Calculated properties

| formula | space group | functional | remark | result |
|---|---|---|---|---|
| BaSb2O6 | P-31m | DFT (PBEsol) | - | C33 103.2 GPa; C44 34.64 GPa; ν (Hill average) 0.306; vL (polycrystal) 5.164 km/s; shear sound speed (polycrystalline) 2.728 km/s; Debye temperature from elastic constants 362.2 K |
| Ga2BAs2Sb | I-4m2 | DFT (PBEsol) | - | C33 128.3 GPa; C44 49.90 GPa; ν (Hill average) 0.264; hardness (Vickers, empirical estimate) 6.391 GPa; vL (polycrystal) 4.889 km/s; shear sound speed (polycrystalline) 2.767 km/s |
| cristobalite-type BPO4 | - | DFT (PBEsol) | - | C33 160.1 GPa; C44 62.08 GPa; ν (Hill average) 0.111; vL (polycrystal) 7.041 km/s; shear sound speed (polycrystalline) 4.659 km/s; Debye temperature from elastic constants 689.8 K |
| Hf2VN3 | P-3m1 | DFT (PBEsol) | doubtful | C33 460.2 GPa; C44 213.4 GPa; Drude plasma energy ħω_p averaged over directions 5.827 eV; Drude plasma frequency for light polarized in the basal plane 5.825 eV; Drude ħω_p (c-axis component) 5.830 eV; ρ0λ averaged over transport directions 8.362 10⁻¹⁶ Ω m² |